[DD-r²SCAN] hexagonal lanthanum oxide, hydrogen–oxygen complex (H_i–O_i), lowest-energy configuration for each charge state (remark: the same atoms are lower as another defect; the pair may not be bound; the supercell may bias an open shell's anisotropy; not checked against measurements): dE_f/dε_∥ ((001) biaxial strain, tension positive, charge state +2, EF = E_VBM) = -147 meV/%, dE_f/dε for uniaxial stress ∥ [100] (ε > 0 in tension, q = +2, EF = E_VBM, min. over orientations) = -47 meV/%, upper limit over orientations of the formation energy vs. tensile strain slope, uniaxial stress along [100], charge +2, Fermi energy at the valence band edge = -11 meV/%